Simulation summary

At the r2SCAN meta-GGA level, Ru interstitial in a-ZrSiO4 (total cell charge +3, mean over cells of the lowest-energy site) (remark: this method missed its lab check; a learned potential made the glass) shows a distance from Ru to its nearest atom of 1.87 Å.